First-principles data

When B4Al3NAs6 [R3m] is calculated with PET-OMat-S (machine-learned potential), the lowest optical phonon at the zone centre (negative if imaginary) is -287.9 cm⁻¹. When Zr3TaPt4Pd8 [I4/mmm] is calculated with HSE, the volume is 15.8 Å³ per atom. We ran r²SCAN on HfNbRuNi [P4mm] (remark: doubtful) and found that its density of states within about 0.2 eV of the Fermi level is 0.920 states/eV per atom. We ran EAM (force field) on CoPt7 [I4/mmm] and found that its elastic constant C44 is 91.54 GPa, its Poisson's ratio (Hill average) is 0.382, its longitudinal speed of sound in a polycrystal is 4.333 km/s, its transverse speed of sound in a polycrystal is 1.891 km/s and its elastic Debye temperature is 260.7 K. When cyclododecasulfur (sulfur) is calculated with HSE06+D3(BJ), the computed smallest direct gap is 3.402 eV. When PdNiSn4 [P4/mmm] (+2.25% uniaxial strain along [001]) is calculated with SOGGA, the volume is 21.0 Å³ per atom. We ran GFN1-xTB (tight binding) on GaB5N4P2 [P-6m2] and found that its volume is 12.7 Å³ per atom. We ran rVV10 on CrTeBr [C2/m] and found that its net moment is 1.00 μB per atom. We ran GGA-PBEsol on CsAg2CdF5 [Immm] and found that its onset of strong absorption (10 per μm) is 4.036 eV, its reflectance at 589 nm is 9.028 %, its refractive index at 589 nm is 1.854, its extinction coefficient at 589 nm is 0.080, its refractive index at 193 nm is 1.787 and its extinction coefficient at 193 nm is 0.510. We ran HSE on AuSbAs [P2_13] (at p = 4 GPa) and found that its computed band gap is 0.00 eV. When Cu2CdO4 [I4_1/a] (biaxial ε_∥ = -1.5%, (001) plane) is calculated with r²SCAN, the energy relative to the unstrained cell is 3.844 meV/atom and the mean in-plane stress, positive in tension is -3.601 GPa. When Cs3SbF6 [R3] is calculated with MS-PBEl (remark: doubtful), the hole mass (harmonic mean over directions) is 4.871 m_e.